* (101)-oriented alpha-cristobalite SiO₂ with 4.9 Q3 Si-OH surface sites per nm², band of the O-H stretch of OH bonded to Si (one mode per cell) at the reacting site before the step Si-O-H* + HfCl4 → Si-O-HfCl3* + HCl (earlier: SiCl4 binds at O-H and loses Cl as HCl, then H2O replaces the grafted group's Cl with OH, releasing HCl (three times)), 1.6 nm² surface cell: rev-vdW-DF2 mean internuclear distance r of the bonds taking part in the stretch 0.969 Å
* β-Si3N4(0001) with 6.0 NH2 and 6.0 NH per nm², band of the antisymmetric Si-N stretch of NH bonded to two Si (the higher in wavenumber of 2 such; one mode per cell) at the reacting site after the step N-H* + Si(nPr)Cl3 → N-Si(nPr)Cl2* + HCl, 1.5 nm² cell: DFT (PBEsol) (remark: the product may have lower forms) mean internuclear distance r of the bonds taking part in the stretch 1.709 Å